First-principles data

formula & symmetry & system & method & result \\
\hline
orthorhombic Y2CN3Br & Cmmm & - & GGA-PBE & bulk modulus 85 GPa \\
tetragonal AlIn2GaAs4 (aluminum indium gallium arsenide) & P-42m & - & LDA & volume 25 Å³ per atom \\
rhombohedral Zr3Hf2CN4 & R-3m & Ta on the Zr site (site 1 of 2), 16.7% Ta & r²SCAN & lattice constant a 3.229 Å; lattice constant c 39.45 Å; mean distance from the doped site to its 6 nearest neighbours 2.224 Å; change in volume per atom -1.320 % \\
Ga6Se3TeS2 & - & atomically thin sheet & PBE+D4 & theoretical band gap 2.3 eV \\